{"formula": "a free-standing (100) film of 6 cation layers cut from polar orthorhombic (Pca21) ZrO2", "case": "polar axis c, 1×2 cell, bare, doped with 1 Ca for Zr and 1 O vacancy per 51 Å² cell, dopants in the outermost cation layer", "xc": "r²SCAN on r²SCAN+rVV10 geometries", "remark": "not checked against measurements; the doped film is only metastable", "solution energy (taking up rock-salt CaO and giving off monoclinic ZrO2) [eV per Ca]": -0.039, "change on doping in the vacuum-level step (face near the dopants minus far face) [eV]": -0.70}